Crystal & Space group & System & Functional & Remark & Result \\
\hline
fluorinated wurtzite ZnO(10-10), with 11.9 F per nm² & - & surface Zn atom (bonded to 2 O and F, and to Cl of the adsorbate; 1.2 Å below the adsorbate-free surface's top heavy atom) beside reacted SiMe3Cl (split into C3H9Si (on F) and Cl (on Zn)), coverage 0.75 per nm² & r²SCAN ΔSCF on r²SCAN+rVV10 geometries & its lab check passed, but had no case like this; the surface is metastable, as it has a lower form; other products may be lower & zinc 2p3/2 core-electron binding energy shift (ΔCEBE) from the same level in the substrate 0.26 eV; initial-state contribution to the Zn 2p3/2 core-level shift relative to the substrate peak -0.18 eV; relaxation contribution to the Zn 2p3/2 chemical shift with respect to the substrate peak 0.44 eV \\
silicon substituted for carbon near the interface of SiO$_2$ with the (1$\bar{1}$00) face of 4H-SiC & - & on the 4H-SiC side, 1.0 Å from interface 2, site with 4 Si nearest neighbors & HISS & one site in one model; its rebonding leaves an atom further out short of a bond; the same calculation in HSE06 missed its lab check & disproportionation energy U_eff for 2 D^q → D^(q+1) + D^(q−1), q = +1 0.40 eV \\
interstitial H near the orthorhombic HfO$_2$(100)/amorphous Al$_2$O$_3$ interface & - & on the a-Al$_2$O$_3$ side, 0.2 Å from interface 1, bonds: 1 O at charge +1, 2 Al at charge -1 & r2SCAN & one site in one model; shallow levels aren't counted; its depth differs with its charge & lowest-energy charge state with the Fermi level at the valence-band maximum of orthorhombic HfO$_2$ 1 e; stable charge q for E$_F$ at the CBM of orthorhombic HfO$_2$ -1 e \\
a-In-Zn-O (cation ratio In:Zn = 1:5) & - & O atom (bonded to 3 Zn; 1.62 Å from the defect) at interstitial H (charge -1; as a hydroxyl; nearest metals Zn at 2.5 Å, Zn at 2.5 Å, Zn at 2.5 Å, Zn at 2.6 Å and Zn at 3.1 Å) & LAK on r²SCAN geometries & such values missed their lab check; a learned potential made the glass; it may ionize in a larger cell; metals trap two of the electrons, and in HSE06 such forms are almost never as stable as charge +1; the sign means little, as η is near 1 & ¹⁷O quadrupolar coupling constant C_Q -3.00 MHz \\
amorphous SiO$_2$ surface with OH at an areal density of 4.1 nm⁻² & - & C atom (in C3H8HfN; bonded to 3 H and N) of the adsorbed product of the step O-H* + (O)2Hf(NEtMe)2* → (O)3Hf(NEtMe)* + HNEtMe (earlier: Hf(NEtMe)4 binds at O-H and loses NEtMe as HNEtMe, then the grafted group loses NEtMe as HNEtMe to another O-H), coverage 0.69 × 10¹⁴ cm⁻² & HSE06 ΔSCF on r²SCAN+rVV10 geometries & not checked against measurements; one small patch, and a learned potential made the glass; the surface is metastable, as it has a lower form; the product may have lower forms & C 1s binding-energy shift relative to gas-phase Hf(NEtMe)4 (C bonded to 3 H and N), averaged over 4 atoms of this kind 0.54 eV \\
amorphous oxide with a metal composition of In:Ga:Zn = 1:3:6 & - & Zn atom (neighbours O at 1.95, 1.97 and 2.12 Å; H at 1.57 Å; nearest metal Zn at 2.79 Å; 1.57 Å from the defect) at interstitial H (charge -1; as H on metal; nearest metals Zn at 1.6 Å, Zn at 1.9 Å, Zn at 2.7 Å, Ga at 2.9 Å and Zn at 3.3 Å) & HSE06 ΔSCF on r²SCAN geometries & not checked against measurements; a learned potential made the glass; usually not the lowest form at this charge; includes a lasting rearrangement of the glass; without the cell's charged background, about 0.2 eV higher per unit of positive charge & ΔE$_B$(Zn 2p) with respect to the pristine-film Zn average 0.07 eV \\
zinc-blende GeSi & - & Cr-for-Ge substitution, ordered approximant, q = -1 defect with 3 unpaired e⁻ & PBEsol & rough, as its electronic state depends on the k-points & shortest Cr–Si interatomic distance 2.36 angstrom; Cr–Si stretching force constant for the nearest Si atom 8.5 eV/Å²; distance from Cr to each of its 2nd to 4th closest Si neighbours 2.36 angstrom; k$_{stretch}$(Cr–Si) for the 2nd–4th closest Si atoms to Cr 7.6 eV/Å² \\
aqueous [Pt(C3H2O4)(OH)(H2O)]⁻ & - & square planar, singlet, ligand bound by 2 carboxyl O; ligand, in any protonation state: malonate & B3LYP-D4/C-PCM with no outer waters & - & maximum harmonic vibrational wavenumber 3784 cm^-1 \\
polar orthorhombic (Pca21) ZrO2 with Ga on 12.5% of the cation sites and compensating vacancies on 3.12% of the O sites & - & (111) film at 0% biaxial strain, one quasi-random Zr28Ga4O62 cell, single domain, axis 1 the long one and 3 along the polarization as counted from fluorite & PBEsol & not checked against measurements; the polar phase is strongly distorted & piezoelectric charge constant d$_{33}$,f of a clamped film, perpendicular to the film plane -2.28 pm/V \\
rhombohedral Bi$_2$Te$_3$ & - & Pd-for-Bi substitution & HSE06 & a charge may not be stable; this method missed its lab check & lowest thermodynamically stable charge state -3 e \\
monoclinic ZrO2 & P21/c & Ca on Zr's site next to Ti on Zr's site, in its lowest form at each charge & HSE06 & the pair may not be bound; the supercell may bias an open shell's anisotropy; not checked against measurements & E$_f$(strained) − E$_f$(unstrained) for q = -3 at E$_F$ = E$_{VBM}$, hydrostatic ΔV/V$_0$ = -1.5% 159 meV; E$_f$(strained) − E$_f$(unstrained) for q = -3 at E$_F$ = E$_{VBM}$, hydrostatic ΔV/V$_0$ = +1.5% -125 meV; change in defect formation energy at -2% biaxial strain in the (001) plane for charge state -3, with the Fermi level at the VBM 512 meV; change in defect formation energy at +2% biaxial strain in the (001) plane for charge state -3, with the Fermi level at the VBM -385 meV; ΔE^f (q = -3, E$_F$ = E$_v$, σ ∥ [100], ε = -1%) 150 meV; ΔE^f (q = -3, E$_F$ = E$_v$, σ ∥ [100], ε = +1%) -151 meV \\
one adsorbed Zn atom on the bare (100) surface of TiN & - & adsorption only, no surface reaction & PBEsol & the same calculation in r2SCAN+rVV10 missed its lab check & adatom binding energy E$_b$, free-atom reference (positive = bound) 0.31 eV \\
CH$_3$OH* → CH$_3$O* + H* on Rh(211) precovered with 5.6 Cl/nm² & - & cell cross-section 1.07 nm^2 & RPBE//rev-vdW-DF2 & any barrier to entering the layer is left out & transition-state energy referenced to the vapor-phase reactant 1.14 eV \\
MoO$_3$(HPO$_4$)²⁻ (aq) & - & tetrahedral, singlet, ligand bound by 1 phosphoryl O, protonated at phosphoryl O; ligand, in any protonation state: phosphate & B3LYP-D4/C-PCM with 12 explicit outer waters & - & mean coordination bond length ⟨Mo–O(phosphoryl)⟩ 1.899 angstrom; mean Mo=O distance 1.737 angstrom; no. of H-bonds donated to outer H₂O 1; total number of HBs accepted from the outer solvating waters 10 \\
rutile GeO$_2$ & P4$_2$/mnm & Ag-for-Ge substitution, charge -1, spin 1, about D2h symmetry, nucleus: O with 3 Ge at 1.86 to 1.90 Å, 4.38 Å from the atom with the most spin, mean of 2 alike & HSE06 & - & ¹⁷O HFC principal value A$_{ii}$ (lowest in magnitude) -5.44 MHz; intermediate-magnitude principal value of the ¹⁷O hyperfine tensor -5.45 MHz; principal component of A(¹⁷O) with the largest absolute value -9.60 MHz; core-polarisation term of the isotropic ¹⁷O HFCC 0.92 MHz \\
amorphous InGaZnO4 with 6.9 OH per nm² & - & band of the Si-H stretch of SiH2 bonded to N and O (the higher in wavenumber of 2 such; one mode per cell) at the reacting site before the step O-SiH2(NHtBu)* + H2O → O-SiH2(OH)* + tBuNH2 (earlier: SiH2(NHtBu)2 binds at O-H and loses NHtBu as tBuNH2), 1.2 nm² cell & rev-vdW-DF2 & such values missed their lab check in r2SCAN+rVV10; one small patch, and a learned potential made the glass & ω$_{harm}$ 2183 cm^-1 \\
the aqueous cleavage of the Si-H bond of SiH(SiH3)2-H (a cluster model of silicon) by HF & - & 1 further explicit water, etchant at 1 mol/L, direct path with no adduct & DLPNO-CCSD(T)/CBS//B3LYP-D4 plus ωB97M-V/SMD solvation & this method missed its lab check; the change with temperature is unreliable & base-10 logarithm of the per-bond Eyring rate in s⁻¹ at 80 °C and an etchant concentration of 1 mol L⁻¹ -12.0 \\
extra Ir atom in ordinary-density amorphous SiO$_2$ built by bond switching & - & +1 charge state, Fermi level at the middle of the gap, averaged over supercells using the most stable site in each & HSE06 on r²SCAN geometries & not checked against measurements; the glass is a bond-switching model & solution energy referenced to the isolated Ir atom -1.36 eV \\
wurtzite-structure AlN containing 16.7 at.% zinc and 16.7 at.% zirconium relative to total cations & - & biaxially strained (-2%) (0001) film, single Al$_{32}$Zn$_8$Zr$_8$N$_{48}$ SQS, coherent polarization reversal through the layered hexagonal phase & r²SCAN+rVV10 & - & V‡ per cation site 20.74 Å³; axial ratio c/a at the transition state 1.524; computed band gap E$_g$ (at the transition state) 1.44 eV \\
Ge & - & S-B pair (S$_\text{Ge}$–B$_\text{Ge}$), overall spin moment 0 μB when the defect charge is +1, 1 μB when it is 0 & HSE06 & such values missed their lab check & Franck–Condon shift d$_{FC}$ in charge state +1, from the geometry of charge state 0 0.26 eV; Huang–Rhys factor for lattice relaxation after the charge-state change 0 → +1, evaluated in charge state +1 18; effective phonon energy ħΩ in charge state +1, along the +1/0 configuration coordinate 15 meV; Franck–Condon shift d$_{FC}$ in charge state 0, from the geometry of charge state +1 0.09 eV; Huang–Rhys factor for lattice relaxation after the charge-state change +1 → 0, evaluated in charge state 0 7.3; effective phonon energy ħΩ in charge state 0, along the +1/0 configuration coordinate 13 meV \\
clean MgO(100) after replacing O with 2 F at 5.7 nm⁻² & - & recoil ejection of F from the surface, one trajectory with 10.26 eV imparted along the outward normal to the topmost atom, F, held to the surface by 3 F-Mg bonds, 1.41 nm² surface cell at 0 K & r²SCAN molecular dynamics & the fragment may still share charge with the slab where its flight was stopped & fluorine height increase Δh at 42.89 fs 3.53 angstrom; fluorine height increase Δh at 51.71 fs 4.03 angstrom \\
initially bare Ir(111), after adsorbing 1.3 O per nm² & - & 0.76 nm² cell & rev-vdW-DF2//r²SCAN+rVV10 & r2SCAN+rVV10 missed its lab check on level shifts & Φ 5.84 eV; shift in work function (ΔΦ) caused by the surface modification 0.07 eV \\
o-HfO$_2$(100)/a-SiO$_2$ heterostructure & - & O atom (bonded to 1 H at 0.96 Å, 1 Si at 1.67 Å and 1 Hf at 2.30 Å; bonded to the added H; 0.9 Å into the amorphous SiO2 from the interface) at interstitial H (charge +1; 1.4 Å into the amorphous SiO2 from the interface) in a stack & PBEsol ΔSCF on HSE06 geometries & atoms' shifts narrowly missed their lab check; one small model of the interface; includes this model's interface dipole & O 1s BE shift with respect to the mean line of pristine o-HfO$_2$ 2.85 eV; initial-state ΔE$_B$ of O 1s relative to the mean line in orthorhombic HfO$_2$ without the defect 1.44 eV; final-state (screening) component of the O 1s binding-energy shift with respect to the mean peak position inside the orthorhombic HfO$_2$ without the defect 1.41 eV \\
AlH(CH$_3$)$_2$ adsorbed on the CH$_3$CH(CH$_3$)O-precovered Al-terminated Al$_3$Ti(110) surface (3.6 CH$_3$CH(CH$_3$)O/nm²) & - & cell cross-section 1.4 nm^2 & optB88-vdW//rev-vdW-DF2 & the same calculation in rev-vdW-DF2 missed its lab check on clean surfaces; the layer rearranges into a higher form than its reference, and a lower one may exist; an adsorbed state may be short-lived & adsorption energy ΔE$_{ads}$ (exothermic negative) -0.95 eV \\